Task: estimate the MACE-MPA-0 (machine-learned potential) result for Ru2Ir2Co in R3m.
Answer: shear modulus (Hill average) 179.4 GPa, Young's modulus (Hill average) 451.3 GPa, elastic constant C11 637.9 GPa, elastic constant C12 217.7 GPa, elastic constant C13 148.6 GPa and elastic constant C33 516.6 GPa

Q: What does hybrid DFT (HSE06) give for ZnAg$_2$Ti$_4$Mg in R$\bar{3}$m (remark: doubtful)?
A: The shear modulus (Hill average) is 35.32 GPa, the Young's modulus (Hill average) is 94.34 GPa, the elastic constant C11 is 183.0 GPa, the elastic constant C12 is 72.59 GPa, the elastic constant C13 is 36.78 GPa and the elastic constant C33 is 203.4 GPa.

Q: What does PET-OMat-S (machine-learned potential) give for Cu2CoHfSe4 in I-42m?
A: The shear modulus (Hill average) is 13.55 GPa, the Young's modulus (Hill average) is 38.04 GPa, the elastic constant C11 is 79.16 GPa, the elastic constant C12 is 62.61 GPa, the elastic constant C13 is 58.97 GPa and the elastic constant C33 is 75.46 GPa.

Q: What does SevenNet-l3i5 (machine-learned potential) give for La$_2$Ba$_2$O$_5$ in P2$_1$/c?
A: The shear modulus (Hill average) is 35.75 GPa, the Young's modulus (Hill average) is 92.03 GPa, the Poisson's ratio (Hill average) is 0.287, the longitudinal speed of sound in a polycrystal is 4.386 km/s, the transverse speed of sound in a polycrystal is 2.397 km/s and the elastic Debye temperature is 299.5 K.

Q: What does CHGNet 0.3.0 (machine-learned potential) give for VNiO$_4$ in Imma?
A: The shear modulus (Hill average) is 34.97 GPa, the Young's modulus (Hill average) is 91.78 GPa, the Poisson's ratio (Hill average) is 0.312, the longitudinal speed of sound in a polycrystal is 5.247 km/s, the transverse speed of sound in a polycrystal is 2.741 km/s and the elastic Debye temperature is 419.3 K.

Task: estimate the SevenNet-0 (machine-learned potential) result for Al$_2$Co$_4$FeCr in R$\bar{3}$m.
Answer: shear modulus (Hill average) 50.06 GPa, Young's modulus (Hill average) 137.6 GPa, elastic constant C11 269.6 GPa, elastic constant C12 161.7 GPa, elastic constant C13 123.1 GPa and elastic constant C33 293.5 GPa

Task: estimate the SevenNet-0 (machine-learned potential) result for InMgAsSe in R3m.
Answer: shear modulus (Hill average) 17.80 GPa, Young's modulus (Hill average) 46.66 GPa, elastic constant C11 67.29 GPa, elastic constant C12 30.23 GPa, elastic constant C13 25.25 GPa and elastic constant C33 74.39 GPa

Q: What does PET-MAD-S 1.6 (machine-learned potential) give for Pd$_3$Si$_4$ in R$\bar{3}$m?
A: The shear modulus (Hill average) is 49.34 GPa, the Young's modulus (Hill average) is 132.8 GPa, the elastic constant C11 is 191.3 GPa, the elastic constant C12 is 113.3 GPa, the elastic constant C13 is 114.9 GPa and the elastic constant C33 is 232.7 GPa.

Task: estimate the PET-OMat-S (machine-learned potential) result for Mn2Mo3Pt2Ni3 in P4/mmm.
Answer: shear modulus (Hill average) 84.82 GPa, Young's modulus (Hill average) 222.4 GPa, elastic constant C11 320.9 GPa, elastic constant C12 62.76 GPa, elastic constant C13 182.8 GPa and elastic constant C33 315.3 GPa

Task: estimate the PET-MAD-S 1.6 (machine-learned potential) result for Ga6AlP6Sb in R3m.
Answer: shear modulus (Hill average) 44.69 GPa, Young's modulus (Hill average) 111.4 GPa, elastic constant C11 138.1 GPa, elastic constant C12 43.46 GPa, elastic constant C13 35.05 GPa and elastic constant C33 155.5 GPa

Q: What does MACE-MPA-0 (machine-learned potential) give for Mn$_2$CuSrF$_8$ in Cmmm?
A: The shear modulus (Hill average) is 23.18 GPa, the Young's modulus (Hill average) is 62.01 GPa, the Poisson's ratio (Hill average) is 0.338, the longitudinal speed of sound in a polycrystal is 4.986 km/s, the transverse speed of sound in a polycrystal is 2.469 km/s and the elastic Debye temperature is 334.3 K.

Task: estimate the PET-OMat-S (machine-learned potential) result for Sn$_3$Mn$_2$La$_9$ in P$\bar{3}$m1.
Answer: shear modulus (Hill average) 19.85 GPa, Young's modulus (Hill average) 51.00 GPa, elastic constant C11 67.37 GPa, elastic constant C12 27.55 GPa, elastic constant C13 23.65 GPa and elastic constant C33 70.76 GPa